Calculated properties

LuFCl₂ (space group C2/c, No. 15), under 16 GPa pressure | DSH | calculated smallest direct gap: 7.689 eV
ordered Mg₀.₇₅Hg₀.₂₅Te (space group P4̄3m, No. 215), under 4 GPa pressure | DFT-r2SCAN | calculated smallest direct gap: 1.710 eV
NaSbSe₂ (space group R3̄m, No. 166) | PBEsol+SOC | calculated smallest direct gap: 0.813 eV [measured: NaSbSe2 (Fm-3m): band gap 1.3 eV (298 K, approximate)]
Cs4AuCuAs2 (space group C2/m), at 2 GPa | DD-r²SCANH | calculated smallest direct gap: 1.915 eV
YSc₂In₃S₆ (space group C2/m, No. 12), lattice parameters set to YSc₂In₃Se₆ values | DFT-PBEsol | calculated smallest direct gap: 1.112 eV
GeTiO₄ (space group Cc, No. 9), +2% equibiaxial strain in (100), other strain components zero | HSE12 | calculated smallest direct gap: 6.814 eV
GaSbO4 (space group C2221), on the lattice of GaAsO4 | DFT-r2SCAN | calculated smallest direct gap: 2.717 eV
BaCa₂SeO₆ (space group R3̄, No. 148), -1% biaxial strain parallel to (0001) | PBE0 | calculated smallest direct gap: 5.848 eV | energy relative to the unstrained cell: 2.220 meV/atom | mean in-plane stress, positive in tension: -2.559 GPa
HfPb₂GeO₈ (space group Immm, No. 71), lattice parameters set to HfSn₂GeO₈ values | DFT-HSE06 | calculated smallest direct gap: 2.537 eV
Ag2In2Se3Te (space group C2) | DFT-HSE06 | calculated smallest direct gap: 0.914 eV
1T-TiS2 (space group P-3m1), +1.12% shear strain between [11-20] and [1-100] | HISS | calculated smallest direct gap: 1.485 eV
Rb₂BiSbO₄ (space group C2, No. 5), -3% strain applied along the [100] axis | vdW-DF-cx (remark: doubtful: it relaxed to a cell whose proportions differ from the given one's by over 8%) | calculated smallest direct gap: 1.722 eV